{"compound": "reaction ZnCl2 + (CH3)3CNH2 → Zn((CH3)3CNH)Cl + HCl in the gas phase", "method": "ωB97X-D3(BJ)", "molar reaction entropy ΔrS at T = 298 K and p = 1 bar [J/(mol K)]": 5.2, "zero-point energy correction to the reaction enthalpy [kJ mol⁻¹]": -14.7}
{"compound": "gas-phase reaction Y(Me-amd)3 + H2O → Y(OH)(Me-amd)2 + HMe-amd", "system": "Me-amd: N,N'-dimethylacetamidinato", "method": "PBE0-D3(BJ)", "remark": "not checked against measurements", "ΔS of reaction at T = 298 K and p = 1 bar [J/(mol K)]": 40}
{"compound": "gas-phase abstraction from Zn(CH3)2 by NH2 to form Zn(CH2)(CH3) and NH3", "method": "ωB97X-D3(BJ)", "molar reaction entropy ΔrS at T = 298 K and p = 1 bar [J/(mol K)]": 5.4, "zero-point energy correction to the reaction enthalpy [kJ mol⁻¹]": 5.5}
{"compound": "vapor-phase ligand metathesis of SiH2I2 with SiCl(CH3)3 giving SiH2ClI and SiI(CH3)3", "method": "ωB97X-D3(BJ)", "molar reaction entropy ΔrS at T = 298 K and p = 1 bar [J/(mol K)]": 6.0, "zero-point energy correction to the reaction enthalpy [kJ mol⁻¹]": 0.9}
{"compound": "the gas-phase abstraction Si(CH3)3(N(CH3)2) + CF3 → Si(CH2)(CH3)2(N(CH3)2) + CHF3", "method": "ωB97X-D3(BJ)", "molar reaction entropy ΔrS at T = 298 K and p = 1 bar [J/(mol K)]": 2.6, "zero-point energy correction to the reaction enthalpy [kJ mol⁻¹]": -1.0}
{"compound": "the gas-phase protolysis SnCl4 + HBr → SnBrCl3 + HCl", "method": "ωB97X-D3(BJ)", "molar reaction entropy ΔrS at T = 298 K and p = 1 bar [J/(mol K)]": 9.4, "zero-point energy correction to the reaction enthalpy [kJ mol⁻¹]": 0.7}
{"compound": "gas-phase abstraction from Al(CH3)3 by CF3 to form Al(CH2)(CH3)2 and CHF3", "method": "ωB97X-D3(BJ)", "molar reaction entropy ΔrS at T = 298 K and p = 1 bar [J/(mol K)]": 3.6, "zero-point energy correction to the reaction enthalpy [kJ mol⁻¹]": 2.2}
{"compound": "Nb(OH)2F3 + H2O → Nb(OH)3F2 + HF (gas-phase protonolysis)", "method": "ωB97X-D3(BJ)", "molar reaction entropy ΔrS at T = 298 K and p = 1 bar [J/(mol K)]": -8.2, "zero-point energy correction to the reaction enthalpy [kJ mol⁻¹]": -1.4}
{"compound": "the gas-phase protolysis Pt(CH3)2(cod) + PH3 → Pt(CH3)(PH2)(cod) + CH4", "system": "cod: 1,5-cyclooctadiene", "method": "ωB97X-D3(BJ)", "molar reaction entropy ΔrS at T = 298 K and p = 1 bar [J/(mol K)]": -8.1, "zero-point energy correction to the reaction enthalpy [kJ mol⁻¹]": 6.4}
{"compound": "gas-phase ligand exchange Co(tmeda)Cl2 + SiH3N(CH3)2 → Co(N(CH3)2)(tmeda)Cl + SiH3Cl", "system": "tmeda: tetramethylethylenediamine", "method": "ωB97X-D3(BJ)", "molar reaction entropy ΔrS at T = 298 K and p = 1 bar [J/(mol K)]": -14.5, "zero-point energy correction to the reaction enthalpy [kJ mol⁻¹]": -3.7}
{"compound": "gas-phase ligand exchange Cu(dmap)2 + Zn(C2H5)2 → Cu(C2H5)(dmap) + Zn(C2H5)(dmap)", "system": "dmap: 1-dimethylamino-2-propoxide", "method": "ωB97X-D3(BJ)", "molar reaction entropy ΔrS at T = 298 K and p = 1 bar [J/(mol K)]": 13.6, "zero-point energy correction to the reaction enthalpy [kJ mol⁻¹]": -0.9}
{"compound": "gas-phase protolysis Pt(MeCp)(CH3)Cl2 + HCl → Pt(MeCp)Cl3 + CH4", "method": "ωB97X-D3(BJ)", "molar reaction entropy ΔrS at T = 298 K and p = 1 bar [J/(mol K)]": -7.5, "zero-point energy correction to the reaction enthalpy [kJ mol⁻¹]": 5.1}
{"compound": "gas-phase ligand exchange MoHCp(CO)3 + AlCl3 → MoHCl(CO)3 + AlCpCl2", "method": "ωB97X-D3(BJ)", "molar reaction entropy ΔrS at T = 298 K and p = 1 bar [J/(mol K)]": 40.7, "zero-point energy correction to the reaction enthalpy [kJ mol⁻¹]": -2.5}
{"compound": "vapor-phase ligand metathesis of NbI5 with BCl3 giving NbClI4 and BCl2I", "method": "ωB97X-D3(BJ)", "molar reaction entropy ΔrS at T = 298 K and p = 1 bar [J/(mol K)]": 18.6, "zero-point energy correction to the reaction enthalpy [kJ mol⁻¹]": -0.6}
{"compound": "gas-phase abstraction Ru(MeCp)2 + OH → Ru(cyclo[C(CH2)CHCHCHCH])(MeCp) + H2O", "method": "ωB97X-D3(BJ)", "molar reaction entropy ΔrS at T = 298 K and p = 1 bar [J/(mol K)]": 13.6, "zero-point energy correction to the reaction enthalpy [kJ mol⁻¹]": -3.0}
{"compound": "the gas-phase addition Mo((CH3)3CN)2Cl2 + BH3 → MoH(BH2NC(CH3)3)((CH3)3CN)Cl2", "method": "ωB97X-D3(BJ)", "remark": "a species has a lower, rearranged form", "molar reaction entropy ΔrS at T = 298 K and p = 1 bar [J/(mol K)]": -157.0, "zero-point energy correction to the reaction enthalpy [kJ mol⁻¹]": 14.2}